{"compound": "NbF5 + Al(CH3)3 → Nb(CH3)F4 + Al(CH3)2F (gas-phase ligand exchange)", "method": "PW6B95-D3(BJ)//ωB97X-D3(BJ)", "remark": "not checked against measurements", "molar reaction enthalpy ΔrH at T = 298 K [kJ mol⁻¹]": -45.7}
{"compound": "bare Ru(0001)", "system": "Cl atom (in Cl2Si; bonded to Si) of reacted Si2Cl6 (split into ClSi (on Ru), 3 × Cl (on Ru) and Cl2Si (on Ru)), coverage 0.99 per nm²", "method": "r2SCAN ΔSCF on r2SCAN+rVV10 geometries", "remark": "not checked against measurements; other products may be lower", "ΔBE(Cl 2p3/2) vs. Cl bonded to Si in Si2Cl6(g) (adsorbate-free surface work function Φ added) [eV]": -2.35, "initial-state part of BE(Cl 2p3/2) + Φ(adsorbate-free surface) − BE(2p3/2 of Si-bonded Cl in Si2Cl6 gas) [eV]": -0.22, "final-state term of ΔBE(Cl 2p3/2) vs. Cl bonded to Si in gas-phase Si2Cl6, after adding the work function Φ of the adsorbate-free surface [eV]": -2.13}
{"compound": "F-covered RuAl(110) at a coverage of 23.9 F atoms/nm², starting from the clean surface", "system": "reaction 1/2 F2(g) → F(surface), periodic surface cell, 1.00 nm² in area", "method": "RPBE//r2SCAN+rVV10", "remark": "r2SCAN+rVV10 missed its lab check; a rebuilt layer, which a real surface needn't reach; r2SCAN+rVV10's magnetism here may be an artefact", "mean reaction energy between zero coverage and this coverage [eV]": -3.66, "mean energy change of the reaction on going from 16.0 nm⁻² to this coverage [eV]": -3.52}
{"compound": "low-density SiO2 glass", "system": "one CH4 molecule, at the bottleneck of one simulation cell, within a ring of 10 Si and 10 O, centered 2.79 Å from the nearest atom of the unperturbed glass, shortest contact H···O 2.42 Å", "method": "r2SCAN+rVV10", "remark": "not checked against measurements; the glass is a bond-switching model", "percolation barrier for permeation through the glass, measured from the free gas [eV]": -0.01, "migration energy Em (deepest site to the peak of the lowest-barrier path across the glass) [eV]": 0.28, "zero-point energy correction to the permeation barrier [eV]": 0.06}
{"compound": "one Cr atom on free-standing monolayer 1H-MoS2 with one Mo vacancy", "method": "r2SCAN+rVV10", "remark": "this method missed its lab check", "maximum binding energy over all sites, relative to the free atom (positive = bound) [eV]": 10.17, "most favourable site energy per Cr atom relative to bulk Cr [eV]": -6.42, "energy relative to an adatom on the pristine sheet at its deepest site [eV]": -8.80}
{"compound": "bare TiN(100)", "system": "Si atom (bonded to 2 H, and to Ti of the surface) of intact adsorbed SiH2I2, coverage 0.86 per nm²", "method": "RPBE ΔSCF on r2SCAN+rVV10 geometries", "remark": "not checked against measurements; partly dissociated, with a bond stretched by over 18%", "ΔBE(Si 2p3/2) vs. Si bonded to 2 H and 2 I in SiH2I2(g) after adding Φ of the adsorbate-free surface [eV]": -5.46}
{"compound": "bare Rh(111)", "system": "Cl atom (in ClMoO2; bonded to Mo) of the adsorbed product of the step MoO2Cl2 → MoO2Cl* + Cl*, coverage 1.01 per nm²", "method": "r2SCAN on r2SCAN+rVV10 geometries", "remark": "the product may have lower forms", "initial-state Bader charge of Cl (no core hole) [e]": -0.51, "final-state Bader charge of Cl, including the core-hole charge [e]": 0.04, "extra electrons in the adsorbate's Bader volumes with the core hole relative to the ground state (overestimate of charge transfer)": 0.73}
{"compound": "a free-standing (101) film of 12 cation layers cut from non-polar orthorhombic (Pbcn) Hf0.5Zr0.5O2", "system": "indexed on a 4.9 × 5.7 × 5.2 Å cell, Hf and Zr in alternate planes, bare", "method": "one-shot HSE06 on r2SCAN+rVV10 orbitals and geometries", "remark": "not checked against measurements; the k-mesh can miss a band edge", "ionization energy of the surface with the higher vacuum level [eV]": 7.61, "ionization energy (IE) on the side with the lower vacuum energy [eV]": 7.54, "electron affinity (EA) at the higher-vacuum-level face [eV]": 2.05, "electron affinity Eea of the termination with the lower vacuum energy [eV]": 1.98, "computed VBM–CBM gap (counting any surface states) [eV]": 5.6}
{"compound": "(111)-oriented bixbyite In2O3 with a clean surface", "system": "ligand transfer O* + SF4 → O-SF3* + F*, which hands F to a top In atom (originally bonded to 5 O), periodic surface cell, 1.78 nm² in area", "method": "r2SCAN+rVV10", "remark": "not checked against measurements", "adsorption energy of the unreacted molecule (negative = exothermic) [eV]": -1.06}
{"compound": "the gas-phase oxygen transfer MoCl4 + N2O → MoOCl4 + N2", "method": "ωB97X-D3(BJ)", "length of the newly formed Mo–O bond in the first product [Å]": 1.63, "Mayer bond order of the first product's new molybdenum–oxygen bond": 2.14, "first product's Hirshfeld charge on molybdenum [e]": 0.82}
{"compound": "amorphous Ga2O3 (a-Ga2O3)", "system": "O atom (neighbours Ga at 1.86 Å (which has 3 O), Ga at 1.89 Å (4 O), Ga at 2.05 Å (5 O); 1.7 Å from the defect) at an O vacancy (charge +1; the missing O was bonded to 3 Ga; nearest metals Ga at 1.7 Å, Ga at 1.7 Å, Ga at 1.8 Å, Ga at 3.7 Å and Ga at 3.7 Å)", "method": "LAK on r2SCAN geometries", "remark": "not checked against measurements; a learned potential made the glass; this form is never the stable one in HSE06", "¹⁷O isotropic hfcc [MHz]": -76.0, "smallest-magnitude ¹⁷O A-tensor principal component [MHz]": -61.0, "principal ¹⁷O hyperfine coupling constant of intermediate magnitude [MHz]": -61.0, "principal ¹⁷O HFCC (largest in magnitude) [MHz]": -105}
{"compound": "reaction Ir(EtCp)(CO)2* + H* → Ir(CO)2* + EtCpH* on Ir(111)", "system": "EtCpH: 1-ethylcyclopentadiene", "method": "harmonic transition-state theory on optB88-vdW//rev-vdW-DF2", "remark": "the same calculation in rev-vdW-DF2 missed its lab check on barriers; the saddle is only one stage's, and another may be higher; DFT didn't follow the whole path", "log10 of the forward rate constant in site⁻¹ s⁻¹ at 200 °C and unit coverages": -4.0, "log10 of the forward rate constant in site⁻¹ s⁻¹ at 300 °C and unit coverages": -1.2, "log10 of the forward rate constant in site⁻¹ s⁻¹ at 400 °C and unit coverages": 0.8, "log10 of the reverse rate coefficient in s⁻¹ per surface site at 300 °C, for unit coverages of the reacting species": 0.4}
{"compound": "amorphous Si3N4 with 4.3 NH2 and 4.3 NH per nm²", "system": "reaction WCl5 → WCl5* (in which the surface's Si-N bond parts), 1.16 nm² cell, gas at 10 Pa", "method": "transition-state theory on rev-vdW-DF2//r2SCAN+rVV10", "remark": "this method missed its lab check on sticking probabilities; includes a surface proton's move; its edge-sharing tetrahedra may be unusually reactive; one patch of a glass that a learned potential made; the slab has a lower form; with estimated vibrations", "decadic logarithm of the rate coefficient in s⁻¹ for reaction out of the adsorbed state at 250 °C": 2.6}
{"compound": "cyclic CH2CH2CH2CH2CHCH adsorbed on the Si-terminated (10-11) surface of hexagonal MoSi2", "method": "r2SCAN+rVV10//rev-vdW-DF2", "remark": "the same calculation in rev-vdW-DF2 missed its lab check", "adsorption energy, with more negative values meaning stronger binding [eV]": -1.63, "formation energy (reference species: CH4(g), H2(g)) [eV]": 4.29}
{"compound": "outward diffusion of H at the Mo(110) surface", "system": "the most weakly bound atom of an adsorbed layer of 14.3 H atoms/nm² (8 per cell), with the others left on the surface, from its most stable site 2.15 to 4.3 Å deep to that up to 2.15 Å deep, no tunneling", "method": "rev-vdW-DF2 + harmonic transition-state theory", "remark": "not checked against measurements", "decimal logarithm of the rate constant k in reciprocal seconds at 200 °C": 10.5, "decimal logarithm of the rate constant k in reciprocal seconds at 300 °C": 11.0, "decimal logarithm of the rate constant k in reciprocal seconds at 400 °C": 11.4}
{"compound": "hydrogenated amorphous SiC with 42 atomic percent hydrogen (simulated as Si40C44H60)", "system": "one triplet O2 molecule, most favorable site in one cell, center to nearest glass atom 2.24 Å before insertion, shortest contact after insertion 2.32 Å for O–H", "method": "r2SCAN on r2SCAN+rVV10 geometries", "remark": "not checked against measurements; the glass is a bond-switching model; the search can miss sites where the gas takes an electron or reacts", "binding energy of the dissolved species in the host (free gas as zero, negative if bound) [eV]": 0.12}